- trigonal Ga₄B₂N₃P₃ in P3m1, at 1.5 GPa: rev-vdW-DF2 volume 13.1 Å³ per atom
- hexagonal diamond Sn in P63/mmc: DFT (PBE) density of states within about 0.2 eV of the Fermi level 0.055 states/eV per atom, shear modulus (Hill average) 21.28 GPa, Young's modulus (Hill average) 53.40 GPa, elastic constant C11 67.46 GPa, elastic constant C12 24.10 GPa, elastic constant C13 16.34 GPa; vs measured: Sn (I41/amd): shear modulus 20 GPa, Young's modulus 55 GPa (polycrystal, rolled)
- Ca4CSeI2 in C2/m: DFT (PBE) bulk modulus 33 GPa
- monoclinic PdPt₃Se₃Te in Pm: DFT (PBEsol) mean distance from the Se site to its 4 nearest neighbours 2.447 Å
- TiTaNbN3 in P3m1: DFT (PBEsol) calculated band gap 0.00 eV
- SnS₂, two-dimensional structure, uniaxially strained by -1.6% along a shortest lattice vector: HSE06@PBE ionization energy 7.28 eV
- monoclinic Ni₂Cu₅ in C2/m, under biaxial strain of +2.4% in the (001) plane: DFT (PBEsol) calculated band gap 0.00 eV
- rhombohedral B₇N₄P₃ in R3m, under biaxial strain of -1.5% in the (0001) plane: PET-MAD-S 1.6 (machine-learned potential) energy relative to the unstrained cell 5.895 meV/atom, mean in-plane stress, positive in tension -7.840 GPa
- trigonal Sn₂BrI₃ in P3m1: BLYP+D3 (remark: without LO-TO splitting) highest zone-center phonon 145 cm⁻¹
- monoclinic In₈N₇P in Cm: r2SCAN meta-GGA formation energy -0.05 eV per atom
- AlPO4 in I-4, +2.4% uniaxial strain along [110], other dimensions held: AM05 energy relative to the unstrained cell 1.054 meV/atom, uniaxial stress, positive in tension 0.924 GPa
- tetragonal SnGeO₂ in P4/nmm, under biaxial strain of -0.8% in the (001) plane: rev-vdW-DF2 lattice constant a 3.699 Å, lattice constant c 9.268 Å, density 5.848 g/cm³, mean distance to the nearest neighbour 2.157 Å, shortest distance from O to its first shell of neighbours 2.102 Å, longest distance from O to its first shell of neighbours 2.211 Å
- rhombohedral AgBiSeTe in R3m, +2.4% biaxial strain parallel to (112̄0), zero out-of-plane strain: DFT (PBEsol) hole mass (harmonic mean over directions) 0.273 m_e, energy relative to the unstrained cell 6.947 meV/atom, mean in-plane stress, positive in tension 1.552 GPa
- hexagonal La2O3 in P-3m1: DFT (PBE) lattice constant a 3.938 Å, lattice constant c 6.182 Å, density 6.517 g/cm³, mean distance to the nearest neighbour 2.443 Å, shortest distance from O to its first shell of neighbours 2.368 Å, longest distance from O to its first shell of neighbours 2.740 Å; vs measured: a = 3.937, c = 6.13 Å (hexagonal), density 6.57 g/cm³ (hexagonal La2O3 type, X-ray density from lattice constants, X-ray diffraction)
- trigonal TaZrS₃Te in P3m1, at 0.5 GPa: DFT (PBEsol) density of states within about 0.2 eV of the Fermi level 0.550 states/eV per atom
- rhombohedral Al₇PAs₅Sb in R3m: DFT (PBEsol) (remark: doubtful: the gap is so narrow that the bands may be inverted) electron effective mass 0.33 electron masses